DFT results

| crystal | case | theory | remark | result |
|---|---|---|---|---|
| a-In–Ga–Zn–O with cation ratio In:Ga:Zn = 10:1:1 | In atom (bonded to 5 O at 2.07 to 2.24 Å), defect-free, quenched sample 2 | LAK on r²SCAN geometries | such values missed their lab check, which had only other elements; a learned potential made the glass | ¹¹⁵In NQCC (C_Q) -269 MHz |
| the reaction CH2* → CH* + H* on Mo(110) | - | harmonic transition-state theory on rev-vdW-DF2 | this method missed its lab check on barriers | log10 kf(200 °C) in s⁻¹ 11.3; log10 kf(300 °C) in s⁻¹ 11.5; log10 kf(400 °C) in s⁻¹ 11.6; base-10 logarithm of the per-site reverse rate constant in s⁻¹ at 300 °C and unit coverages 4.9 |